First-principles data

## Cs2NiPt3Ge4 in C222
DFT (r2SCAN) results
calculated electronic band gap: 0.00 eV

## NiGaSn in R-3m, (01-15)-oriented surface, nonmagnetic calculation
DFT (r2SCAN) results
work function: 4.43 eV

## Ge2O3 in R-3c
DFT (r2SCAN) results
density ρ: 3.80 g/cm3
ΔE vs. competing phases: 129 meV/atom
E_coh per atom: 4.76 eV/atom

## Pb2ZnSeF4 in Pmn21
DFT (r2SCAN) results
B0: 57 GPa

## Na2TaNbO6 in R3
DFT (r2SCAN) results
B0: 89 GPa

## Cd2Al4Cr6Te15 in P31m
r2SCAN+rVV10 results
atomic volume: 28.9 Å3/atom

## Mo2AlB2 in P4/mbm, (201)-oriented surface
DFT (r2SCAN) results
γ_surf: 2.68 J/m²

## TlInTeO6 in P42nm, (110)-oriented surface
r2SCAN+rVV10 results
γ_surf: 1.25 J/m²

## Ag16Al8B7PSe32 in P-4
r2SCANh results
bandgap calculated with spin–orbit coupling (SOC): 1.65 eV
density ρ: 5.35 g/cm3
ΔE vs. competing phases: 65 meV/atom

## beryllium hydrogencarbonate in C2/c
DFT (r2SCAN) results
formation energy: -1.59 eV/atom

## Li2Zn3SnS6 in P-421m
derived from HSE06, and from the study of doping limits (r2SCAN, against HSE06's band edges) results
width of the Fermi-level window between the doping limits: 0.53 eV

## Ta4C3N in Pm-3m
DFT-PBEsol results
calculated electronic band gap: 0.00 eV

## Cu2Mg22MnO28 in C2/m
r2SCAN+U results
B0: 150 GPa

## SrPd2Sn in P63/mmc, (10-12) surface
DFT (r2SCAN) results
γ_surf: 0.91 J/m²

## WMo2Se6 in Cmcm
DFT (r2SCAN) results
atomic volume: 21.7 Å3/atom

## NaHS4 in P-1
r2SCAN+rVV10 results
density ρ: 2.03 g/cm3
E_coh per atom: 2.99 eV/atom

## Dy4Zn3Al3As9 in P-3m1
DFT (r2SCAN) results
formation energy: -0.89 eV/atom

## CrVO4-type thallic phosphate, (111)-oriented surface
r2SCAN+rVV10 results
γ_surf: 0.89 J/m²

## CuAlPI in R3m
HSE06+D3 results
formation energy: -0.38 eV/atom

## TaPd2 in Immm, (013)-oriented surface
DFT (r2SCAN) results
work function: 4.69 eV

## Mn2CrSbO6 in P21
r2SCAN+U results
density ρ: 5.54 g/cm3
ΔE vs. competing phases: 34 meV/atom

## HfFe6Ga6 in Immm
DFT (r2SCAN) results
magnetic moment per atom: 1.07 μ_B/atom

## KPt2In2 in I4/mmm
r2SCAN+rVV10 results
atomic volume: 26.2 Å3/atom

## ZnRh2Se4 in Fd-3m
DFT (r2SCAN) results
formation energy: -0.60 eV/atom

## Na2Ta4O11 in R-3c, nonmagnetic calculation
r2SCAN+U results
density ρ: 7.69 g/cm3
experiment: Na2Ta4O11 (natrotantite, R-3c): density = 7.706 g/cm³ (calculated from X-ray cell)

## BiMgSbO6 in P42nm
r2SCAN+rVV10 results
atomic volume: 11.9 Å3/atom

## Zn3CrO6 in P-421m
r2SCAN+rVV10 results
magnetic moment per atom: 0.00 μ_B/atom

## Mo2SiS6 in Cmm2
hybrid DFT (HSE06) results
calculated minimum direct energy gap: 2.39 eV
bandgap calculated with spin–orbit coupling (SOC): 2.29 eV

## thorium tritelluride in P21/m
r2SCAN+D4 results
calculated electronic band gap: 0.76 eV

## Sc7Pd39Sn8SiB in Imm2, (010)-oriented surface
DFT (r2SCAN) results
work function: 4.67 eV

## LiGd7Cu15TaO32 in P1
r2SCAN+U results
formation energy: -1.91 eV/atom

## Sr3Mg4Sn4 in Immm
DFT (r2SCAN) results
magnetic moment per atom: 0.00 μ_B/atom